Ge(100)-(2×1):I with one I per dimer atom, etch step (*Ge)2(*GeI)GeI + F2(g) → (*Ge)2GeIF + *GeIF (F2 breaking the Ge-Ge dimer bond), 1.28 nm² supercell / r2SCAN+rVV10 / d(Ge–F), shorter of the two new bonds, product: 1.86 Å / d(Ge-F) of the newly formed bond in the product, longer of two: 1.86 Å
Rh interstitial in a-Al2SiO5, q = -1, midgap Fermi level, mean over the most stable site in each supercell / HSE06 on r2SCAN geometries (remark: not checked against measurements; a learned potential made the glass) / solution energy relative to an isolated Rh atom: -0.81 eV
(101) face of alpha-cristobalite SiO2 carrying 4.9 hydroxyls per square nanometre as single silanols, C atom (in CHMnO2; bonded to H and 2 O) of the adsorbed product of the step O-Mn(EtCp)* + HCOOH → O-Mn(O2CH)* + EtCpH (earlier: Mn(EtCp)2 binds at O-H and loses EtCp as EtCpH), coverage = 0.61/nm2 / r2SCAN on r2SCAN+rVV10 geometries (remark: the product may have lower forms) / Bader charge on C in the ground state: 1.67 e
aqueous-phase hydrolysis of the Ge-Si linkage by water in the GeH2(SiH3)-SiH3 cluster representing SiGe, direct reaction in pure water with 2 more waters included explicitly, no intermediate adduct / r2SCAN-D4/SMD//B3LYP-D4 (remark: this method missed its lab check; ωB97M-V's barriers for Ge and SiGe are far above those from measured etch rates) / effective activation Gibbs energy at 25 °C (maximum rise above the lowest preceding minimum, reactants included): 201.7 kJ mol⁻¹ / log₁₀(k_TST/s⁻¹) per bond (pure H₂O, 25 °C): -22.5
the reaction CF2* → CF* + F* on Mo(110) / harmonic transition-state theory on optB88-vdW//rev-vdW-DF2 (remark: the same calculation in rev-vdW-DF2 missed its lab check on barriers; no saddle, as the path falls straight to the products) / log₁₀ of the forward rate constant kf (s⁻¹) at 200 °C: 12.1 / log₁₀ of the forward rate constant kf (s⁻¹) at 300 °C: 12.2 / log₁₀ of the forward rate constant kf (s⁻¹) at 400 °C: 12.2 / lg(k_rev/s⁻¹) at 300 °C, site-normalised, unit coverages: -8.7
SiO2 on GaN(1-100), O atom (bonded to 1 Si at 1.58 Å and 1 Ga at 1.79 Å with an angle of 124°; 4.6 Å from the defect's centre; 0.6 Å into the amorphous SiO2 from the interface) at an O vacancy (charge 0; 1.4 Å into the amorphous SiO2 from the interface) in a stack / r2SCAN ΔSCF on HSE06 geometries (remark: atoms' shifts narrowly missed their lab check; one small model of the interface) / XPS binding-energy shift of O 1s from the same atom's defect-free value: -0.07 eV
SiH2Cl2(a) → SiHCl2(a) + H(a) on Si-terminated NiSi2(111) predosed to a coverage of 8.7 Cl atoms/nm², 1.15 nm² surface supercell / RPBE//rev-vdW-DF2 (remark: not checked against measurements; the surface itself rearranges; an adsorbed state may be short-lived) / reaction energy relative to isolated adsorbed species, without coadsorbate interactions: 1.87 eV
a shorted capacitor of wurtzite Al0.67Sc0.33N (0001) between Ti-ended TiN(111) electrodes, 8 cation planes thick, ordered alloy with zigzag chains of the rarer cation, rock-salt TiN strained to fit the film, abrupt single-domain model, polarized from bottom to top, with one N vacancy in the layer of cation plane 3 from the bottom, one per 55 Å², neutral cell, planes counted from the interface that the polarization points away from / r2SCAN+rVV10 (remark: not checked against measurements; the electrode is strained by up to 5.6%) / out-of-plane polar cation–anion displacement in cation layer 1: 0.58 Å / out-of-plane polar cation–anion displacement in cation layer 2: 0.45 Å / out-of-plane polar cation–anion displacement in cation layer 3: 0.51 Å / out-of-plane polar cation–anion displacement in cation layer 4: 0.56 Å / out-of-plane polar cation–anion displacement in cation layer 5: 0.56 Å / out-of-plane polar cation–anion displacement in cation layer 6: 0.56 Å
germanium–germanium bond cleavage of GeH(OH)2–GeH3 by acid hydrolysis with H3O⁺ in water, modelling germanium, plus 3 explicit H2O, etchant conc. 1 M, proceeding associatively on a path other than the lowest found / PBE0-D3(BJ)/SMD//B3LYP-D4 (remark: this method missed its lab check; probably too high, as the hydronium must stay beside the bond; ωB97M-V's barriers for Ge and SiGe are far above those from measured etch rates) / effective activation Gibbs energy at 25 °C (maximum rise above the lowest preceding minimum, reactants included): 187.6 kJ mol⁻¹
the reaction Hf(HBr)(NH)Br* → Hf(NH)Br* + HBr* on Hf/N-terminated HfN(100) / RPBE//rev-vdW-DF2 (remark: freeing the products takes more than this barrier; a reactant or product has no intact minimum; further bonds break past the saddle) / forward activation barrier from the adsorbed reactant: 0.07 eV
luzonite-type Ga0.75Al0.25As, C dopant on a Ga site, chemically ordered alloy, elemental reservoirs (Δμi = 0 for all species) / HSE06 (remark: not checked against measurements) / E_form (EF at midgap): 4.95 eV / equilibrium charge state for a mid-gap Fermi level: 1 e / E_f(q = +1, EF = E_VBM): 4.11 eV / E_f(q = 0, EF = E_VBM): 5.33 eV / E_f(q = -1, EF = E_VBM): 6.70 eV
bilayer of GaSe-type Ga2SSe (S-Ga-Ga-Se from the bottom) with its upper layer shifted 5/12 of the cell's long diagonal from AbbA AbbA stacking, sites lettered from the bottom, anions in capitals, AbbA BccB is at 1/3 / r2SCAN+rVV10 (remark: not checked against measurements) / energy difference ΔE from the AbbA BccB stacking order: 7.94 meV per unit cell / vertical separation between the closest atomic planes of neighboring layers: 3.303 Å / dipole potential step (upper vacuum relative to lower vacuum): 420.3 mV